crystal & space group & system & theory & remark & result \\
\hline
AgCaAsO4 & I-4 & (100) face, 11.1 Å thick film & HSE06 & - & EA 3.46 eV \\
GaFeCr2N & P4/mmm & neutral Fe-on-Ga antisite, 30 atoms per supercell & r2SCAN & doubtful: the cell may not be fully relaxed & N(E) within ~0.4 eV of EF 0.647 states/eV per atom; spin polarization around the Fermi energy -19.98 % \\